Simulation summary

bond scission of adsorbed CH2OH that gives CH2* and OH* on the Al-terminated (100) surface of NiAl
functional: optB88-vdW//rev-vdW-DF2
remark: the same calculation in rev-vdW-DF2 missed its lab check
forward barrier Ea,fwd, referenced to the adsorbed reactant: 0.45 eV

S at the coincidence interface of Ru(0001) with N-terminated wurtzite AlN(000-1), one solute atom per 0.76 nm², matched at 4:3 surface cells, rotated by 30°, AlN strained by 0.5% and 0.5%
functional: r²SCAN
remark: not checked against measurements; an idealized interface, with no sites tried inside the AlN
segregation energy at the most stable site, relative to a substitutional site in bulk Ru (negative = favorable segregation): -2.38 eV

gold (Fm-3m), interstitial N at the dislocation whose line lies at 60° to its 1/2⟨110⟩ Burgers vector, dislocation with b = 1/2⟨110⟩ lying along ⟨110⟩ in the (111) slip plane, defect–image distance 8.7 Å along the line
functional: r2SCAN on PBEsol geometries
remark: this method missed its lab check in other metals
defect–dislocation binding energy, positive for attraction: 0.39 eV

zinc-blende gallium arsenide, phosphorus interstitial defect, N_defect = 1e20 cm^-3, charge state -1, free-carrier scattering omitted
functional: PBEsol (partly with r2SCAN force constants) + T-matrix and Boltzmann transport
remark: the same calculation in r2SCAN missed its lab check on dopants that give free carriers; the defect's scattering is probably a little low; from a small supercell, whose images affect the defect strongly
relative reduction in κph (300 K): 55 %
increase in thermal resistivity at 300 K: 35 m K/kW

vitreous GeSe, reaction Ge-Se + HF → Ge-F + H-Se of one molecule with one Ge-Se bond, one site picked for a low-lying product, d(Ge–Se) = 2.4 Å, ∠Ge–Se–Ge = 94°, attacked Ge bound to 4 Se, leaving Se to 2 Ge
functional: PBE0-D3(BJ) on r2SCAN+rVV10 geometries
remark: the same calculation in r2SCAN+rVV10 missed its lab check on reaction energies; a learned potential made the glass
overall reaction energy from the free gas molecule and guest-free glass to the product (negative if downhill): -0.08 eV

otherwise H-covered 4H-SiC(000-1) with bilayer steps, reaction SiH2Cl* + H* → SiH2* + HCl(g) (elimination from an adsorbed fragment; the group's Cl leaves with the other site's H, and its Si atom bonds to that site) at an atom of a step's edge and a top atom bonded to it (Si-SiH2Cl and C-H), 2.62 nm² cell
functional: RPBE//r2SCAN+rVV10
remark: not checked against measurements
barrier height: 2.77 eV
barrier for the back reaction of the adsorbed products: 0.19 eV
effective energy barrier including the desorption step (largest climb from any state to any later state): 2.77 eV

h-BN (P63/mmc), B on N's site next to O on N's site, at the measured lattice, charge 0, spin 1/2, about C1 symmetry, nucleus: N with 3 B at 1.44 to 1.45 Å, 3.27 Å from the atom with the most spin, the lower in isotropic coupling's size of 2 such
functional: r2SCAN on HSE06 geometries
remark: in a test radical the isotropic part was over 25% off the all-electron value
¹⁴N isotropic hyperfine coupling constant: 3.61 MHz
nitrogen-14 anisotropic hyperfine parameter (A∥ − a)/2: 0.88 MHz

Hacac adsorbed on Al-terminated Ni2Al3(10-11), Hacac: acetylacetone (enol)
functional: r2SCAN+rVV10//rev-vdW-DF2
remark: the same calculation in rev-vdW-DF2 missed its lab check on binding energies
G_ads (harmonic), 10 Pa, 200 °C: -1.56 eV
G_ads (harmonic), 10 Pa, 300 °C: -1.25 eV
G_ads (harmonic), 10 Pa, 400 °C: -0.94 eV

unsupported (100) nanosheet of 8 cation layers taken from cubic rock-salt AlN (Fm-3m), 3 adsorbed H2O per face in a 2×2 cell (32 Å²)
functional: r2SCAN+rVV10
remark: not checked against measurements; it may have no barrier to the lower form; only metastable
average bond length in cation layer 1 from the surface (averaged over both surfaces): 1.975 angstrom
average bond length in cation layer 2 from the surface (averaged over both surfaces): 2.005 angstrom
average bond length in cation layer 3 from the surface (averaged over both surfaces): 2.016 angstrom
average bond length in cation layer 4 from the surface (averaged over both surfaces): 2.015 angstrom

monoclinic ZrO2 (P21/c), Al on Zr's site next to Ga on Zr's site, charge -1, spin 1/2, about C1 symmetry, nucleus: Zr with 7 O at 2.05 to 2.28 Å, 3.44 Å from the atom with the most spin
functional: HSE06
remark: this charge is never the stable one; the isotropic part is numerically unsure by about 3 MHz; the isotropic part lacks core polarization
⁹¹Zr isotropic hyperfine coupling constant: 2.17 MHz

rutile TiO2 (P42/mnm), Au on Ti's site, net spin 0 μB at charge +1 and 1 μB at charge 0
functional: HISS
remark: one charge is never the lowest (negative U); depends on the cell's size; a lower state was found; such values missed their lab check
Franck–Condon relaxation energy in charge state +1 after a vertical transition from charge state 0: 1.22 eV
Huang-Rhys parameter for charge state +1, from the relaxed geometry of charge state 0: 17
ħΩ (charge +1, +1/0 configuration coordinate): 66 meV
Franck–Condon relaxation energy in charge state 0 after a vertical transition from charge state +1: 1.23 eV
Huang-Rhys parameter for charge state 0, from the relaxed geometry of charge state +1: 18
ħΩ (charge 0, +1/0 configuration coordinate): 64 meV

otherwise clean Si(111)-2×2 with adatoms, reaction Br* + H* → HBr(g) (recombinative desorption) at an adatom and the nearest rest atom (Ge-Br and Ge-H), A_cell = 1.54 nm²
functional: r2SCAN+rVV10
remark: this method missed its lab check on barriers; no saddle was found
activation energy Ea: 1.82 eV

outward diffusion of B at the Ir(100) surface, 1.7 B atoms/nm², from its most stable site 2.15 to 4.3 Å deep to that up to 2.15 Å deep
functional: BEEF-vdW on rescaled rev-vdW-DF2 geometries
remark: not checked against measurements; the real surface reconstructs, unlike this one; the saddle leads to a state with a displaced host atom; not the effective barrier, as the route passes a lower minimum that would trap the atom
energy of the saddle point relative to the starting site, without zero-point energy: 1.69 eV

Al2O3(0001) (α phase, bare surface), band of the symmetric C-H stretch of CH3 bonded to Si (2 modes per cell) at the reacting site after the step SiMe2(NMe2)2 → SiMe2(NMe2)* + NMe2*, 1.4 nm² per periodic cell
functional: r2SCAN+rVV10
remark: such values missed their lab check in r2SCAN+rVV10; other bonds also changed, which the equation doesn't show; the product may have lower forms
intensity-weighted mean harmonic frequency: 2989 cm-1
anharmonic vibrational frequency in the Morse approximation: 2861 cm-1
harmonic vibrational frequency upon H-to-D isotopic substitution: 2147 cm-1

vitreous MgAl2O4, one Kr atom, guest in the most stable position of one cell, its centre 2.12 Å from the nearest atom of the empty glass, nearest guest–host pair Kr–O at 2.61 Å
functional: r2SCAN on r2SCAN+rVV10 geometries
remark: not checked against measurements; a learned potential made the glass; bonds of the glass change
energy of solution from the gas phase (negative if energetically favourable): 2.44 eV

fluorine-terminated Si(111) surface, reaction H(g) + F* → HF(g) (abstraction by a radical) at a surface Si atom, in-plane supercell area 1.15 nm²
functional: transition-state theory on HSE06-D3(BJ)//r2SCAN+rVV10 with a CCSD(T) cluster correction
remark: r2SCAN+rVV10 missed its lab check on barriers
common logarithm of the barrier-crossing frequency per free site, in s⁻¹, from the gas at 1 Torr and 400 °C: -2.2
common logarithm of the barrier-crossing frequency per free site, in s⁻¹, from the gas at 1 Torr and 600 °C: 0.0
common logarithm of the barrier-crossing frequency per free site, in s⁻¹, from the gas at 1 Torr and 800 °C: 1.3
common logarithm of the barrier-crossing frequency per free site, in s⁻¹, from the gas at 1 Torr and 1000 °C: 2.3

clean Ta(110), reaction Ru(dmbd)(CO)3 → Ru(dmbd)(CO)2* + CO* (dissociative adsorption; dmbd = 2,3-dimethylbutadiene), in-plane supercell area 1.23 nm²
functional: RPBE//r2SCAN+rVV10
remark: not checked against measurements
energy change from the separated reactants to the product, at the best site located: -4.81 eV

amorphous gallium zinc oxide with an atomic Ga:Zn ratio of 1:5, O atom (bonded to 1 Ga and 2 Zn; 3.69 Å from the defect) at an O vacancy holding one H (charge +1; as H on metal; the missing O was bonded to 5 Zn; nearest metals Zn at 1.9 Å, Zn at 2.3 Å, Zn at 2.3 Å, Zn at 2.4 Å and Zn at 2.7 Å)
functional: LAK on r2SCAN geometries
remark: such values missed their lab check; a learned potential made the glass
¹⁷O C_Q: 3.98 MHz

CH3CH2I* → CH3CHI* + H* on Ru(0001) with 1.9 chd per nm², 1.59 nm² cell, chd: 1,3-cyclohexadiene
functional: rev-vdW-DF2
remark: this method missed its lab check on clean surfaces' barriers; an adsorbed state may be short-lived; only an estimate, as no saddle converged; further bonds break past the saddle; the top lies below the separated reactants or products
reverse activation energy relative to the separately adsorbed products: -0.86 eV

amorphous In-Ga-Zn-O (In:Ga:Zn = 1:3:6), Ga atom (with a share of the trapped electrons; neighbours O at 1.86, 1.87 and 1.94 Å; nearest metal Ga at 2.47 Å; 3.95 Å from the defect) at interstitial H (charge -1; as a hydroxyl; nearest metals Zn at 2.4 Å, In at 2.6 Å, Ga at 2.6 Å, Ga at 2.6 Å and Zn at 2.7 Å)
functional: r²SCAN
remark: not checked against measurements; a learned potential made the glass; metals trap two of the electrons, and in HSE06 such forms are almost never as stable as charge +1; without the cell's charged background, about 0.2 eV higher per unit of positive charge; with the core hole its sign may differ
initial-state Ga 1s core-level shift (CLS) from the mean Ga binding energy in the defect-free film: -0.42 eV
Ga 1s BE shift (initial state only, same atom, defective minus pristine): -0.16 eV

gaseous Si(SiH3)Cl3, name: trichloro(silyl)silane
functional: binary-encounter-Bethe (BEB) theory on G0W0 levels//ωB97X-D3(BJ)
remark: not checked against measurements
total electron-impact ionization cross section Q_ion(100 eV): 16.4 Å²
total electron-impact ionization cross section Q_ion(200 eV): 12.4 Å²
total electron-impact ionization cross section Q_ion(500 eV): 6.97 Å²
total electron-impact ionization cross section Q_ion(1000 eV): 4.15 Å²

amorphous In-Ga-Zn oxide (In:Ga:Zn = 2:1:2), In atom (neighbours O at 2.03, 2.12, 2.27, 2.34 and 2.53 Å; H at 1.80 Å; nearest metal Ga at 3.08 Å; 1.8 Å from the defect) at an O vacancy with one H 3.5 Å away (charge -1; as H on metal; the missing O was bonded to 2 In and 1 Zn; the metals nearest to the vacant site are In at 1.6 Å, Zn at 1.7 Å, Zn at 1.8 Å, In at 3.6 Å and Zn at 4.0 Å)
functional: r²SCAN
remark: not checked against measurements; a learned potential made the glass; metals trap two of the electrons, and in HSE06 such forms are almost never as stable as charge +1; without the cell's charged background, about 0.2 eV higher per unit of positive charge; with the core hole its sign may differ
initial-state In 1s core-level shift (CLS) from the mean In binding energy in the defect-free film: 0.29 eV
In 1s BE shift (initial state only, same atom, defective minus pristine): 0.15 eV

amorphous In-Zn oxide (In:Zn = 2:1), In atom (neighbours O at 2.04, 2.05, 2.15, 2.31 and 2.34 Å; nearest metal In at 3.32 Å; 2.58 Å from the defect) at interstitial H (charge +1; as a hydroxyl; nearest metals In at 2.6 Å, In at 2.7 Å, In at 2.8 Å, In at 2.9 Å and In at 3.0 Å)
functional: LAK on r2SCAN geometries
remark: such values missed their lab check, which had only other elements; a learned potential made the glass; the sign means little, as η is near 1
QCC C_Q for In-115: -396 MHz
electric field gradient asymmetry parameter: 0.98

amorphous In-Ga-Zn-O (In:Ga:Zn = 10:1:1), O atom (bonded to 3 In and 1 Ga; 2.46 Å from the defect) at an O vacancy holding two H (charge +2; as one H on metal and a hydroxyl; the missing O was bonded to 2 In and 1 Ga; nearest metals Ga at 1.8 Å, In at 2.0 Å, In at 2.3 Å, In at 3.2 Å and In at 3.5 Å)
functional: LAK on r2SCAN geometries
remark: such values missed their lab check; a learned potential made the glass
¹⁷O C_Q: -3.77 MHz